DFT results

formula; space group; case; functional; calculated E_gap [eV]
Co2ZrLaSiGe; P2/m; periodic 1/1 multilayer; LDA (VWN); 0.00
NiCo; P4/mmm; periodic 3/3 multilayer; PBEsol+SOC; 0.00
AlHfTi6; P-6m2; periodic 1/1 multilayer; HSE06; 0.00
Hf4Pd; I4/mmm; -; PBEsol+DMFT; 0.00